Simulation summary

[DFT (r2SCAN)] rhombohedral Lu₆WO₁₂ (R3̄, #148): B_0 = 165 GPa
[DFT (r2SCAN)] Bi2ZnB2O7 (Pba2): B_0 = 103 GPa
[DFT (r2SCAN)] hexagonal RbMg(CO₃)F (P6̄2m, #189): B_0 = 71 GPa
[DFT (r2SCAN)] orthorhombic Zr₃Se₄ (Cmmm, #65): B_0 = 86 GPa